{"formula": "w-ZnO:Mg with Mg at 16.7% of cation sites", "case": "uniform switching path through layered-hexagonal, (0001) film, ε_biax = -2%, one quasirandom Zn₄₀Mg₈O₄₈ cell", "xc": "HSE06 on r2SCAN+rVV10 geometries", "calculated bandgap (at the transition state) [eV]": 3.05}
{"formula": "H₂O on NH-terminated θ-TaN(0001), a complete NH layer occupying the next N sites", "case": "associative (non-dissociative) adsorption at 1.12 nm⁻²", "xc": "r2SCAN+rVV10", "remark": "an idealized termination", "closest H···N hydrogen-bonding contact, adsorbate O-H as donor [angstrom]": 2.33, "largest change in oxygen-hydrogen bond length on adsorption [angstrom]": 0.010}
{"formula": "metallic rhodium", "sg": "Fm3̄m", "case": "under isotropic tensile stress", "xc": "r2SCAN", "remark": "run without spin, though a magnetic state lies lower at the highest stress; past the first instability in r2SCAN", "stiffness of the softest long-wavelength acoustic mode at 10% mean linear strain [GPa]": 51.0}
{"formula": "amorphous HfO₂ with 6.7 OH groups/nm²", "case": "Cl atom (bonded to Hf of the surface) of reacted SiCl4 (split into Cl3Si (on O) and Cl (on Hf)), adsorbed at a surface density of 0.84 × 10¹⁴ per cm²", "xc": "r2SCAN ΔSCF on r2SCAN+rVV10 geometries", "remark": "not checked against measurements; one small patch, and a learned potential made the glass; other products may be lower", "Cl 2p3/2 core-level shift with respect to Si-bound Cl in gaseous SiCl₄ [eV]": -4.51, "initial-state part of BE(Cl 2p3/2) − BE(2p3/2 of Si-bonded Cl in SiCl₄ gas) [eV]": -3.01, "screening contribution to the Cl 2p3/2 binding energy shift with respect to Cl bound to Si in gaseous SiCl₄ [eV]": -1.50}
{"formula": "clean Cu(111)", "case": "C atom (bonded to 2 C and N) of intact adsorbed aniline, adsorbed at a surface density of 1.14 × 10¹⁴ per cm²", "xc": "r2SCAN+rVV10", "C-C bond distance [angstrom]": 1.40, "C–N bond length [angstrom]": 1.41, "height above the topmost non-hydrogen atom of the adsorbate-free surface [angstrom]": 2.6}
{"formula": "beta-trisilicon tetranitride", "sg": "P6₃/m", "case": "Sn incorporated on the Si sublattice, charge -1, spin 1/2, about Cs symmetry, nucleus: N with 2 Si at 1.67 to 1.69 Å and 1 Sn at 2.05 Å, 2.05 Å from the atom with the most spin, mean of 2 alike", "xc": "r2SCAN on HSE06 geometries", "remark": "this charge is never the stable one; in a test radical the isotropic part was over 25% off the all-electron value", "¹⁴N isotropic hyperfine coupling constant [MHz]": 52.0, "¹⁴N dipolar HFCC A_dip (A∥ = A_iso + 2A_dip) [MHz]": 5.76}
{"formula": "aqueous equilibrium [Zr(OH)4(H2O)2] + HSO3⁻ + H⁺ ⇌ [Zr(SO3)(OH)2(H2O)4]", "case": "ligand, in any protonation state: sulfite", "xc": "PBE0-D3(BJ)/SMD//B3LYP-D4 with no outer waters and a literature proton hydration energy", "remark": "not checked against measurements, and ωB97M-V/SMD's mean absolute error on binding constants is 8.1 log units", "common logarithm of the reaction equilibrium constant at 25 °C": 6.6}
{"formula": "one Co atom on free-standing monolayer 1H-MoTe2 with one Mo vacancy", "case": "where it lands", "xc": "r2SCAN+rVV10", "remark": "this method missed its lab check", "absolute out-of-plane displacement from the sheet mid-plane [angstrom]": 0.00}
{"formula": "gaseous ZrCl3(OMe)", "case": "name: trichloro(methoxo)zirconium", "xc": "ωB97M-V without VV10//ωB97X-D3(BJ)", "remark": "not checked against measurements", "rotationally averaged electronic polarisability in the static limit [Å^3]": 15.0}
{"formula": "InGaZnO₄ (amorphous, low density, 4.75 g/cm³)", "case": "O atom (bonded to 2 Ga and 1 Zn; 2.74 Å from the defect) at an O vacancy holding one H (charge +1; as H on metal; the missing O was bonded to 1 Ga and 2 Zn; nearest metals Ga at 1.8 Å, Zn at 2.1 Å, Zn at 2.8 Å, In at 3.1 Å and Ga at 3.7 Å)", "xc": "LAK on r2SCAN geometries", "remark": "such values missed their lab check; a learned potential made the glass", "nuclear quadrupole coupling constant C_Q of ¹⁷O [MHz]": 5.05}
{"formula": "one fluorine atom introduced into the amorphous TiSi structure", "case": "in one cell, at the highest saddle of the easiest endless path, with nearby atoms Ti 1.97, Si 2.22, Ti 2.33 Å away", "xc": "r2SCAN", "remark": "a learned potential made the glass", "Bader charge QB of fluorine [e]": -0.85, "approximate partial molar volume of fluorine (per atom) [Å^3]": 13.0, "maximum host-atom displacement d_max (found for silicon) [angstrom]": 1.33}
{"formula": "reaction Ni(Me-amd)* → Ni* + Me-amd* on Al/Ni-terminated NiAl(110) precovered with 4.3 CN per nm²", "case": "0.94 nm² cell, Me-amd: N,N'-dimethylacetamidinate", "xc": "r2SCAN+rVV10//rev-vdW-DF2", "remark": "this method puts whole depositions too far uphill; the surface itself rearranges; the layer rearranges into a higher form than its reference, and a lower one may exist; the search may have missed a lower arrangement of the layer", "ΔrE for separately adsorbed species [eV]": -0.61}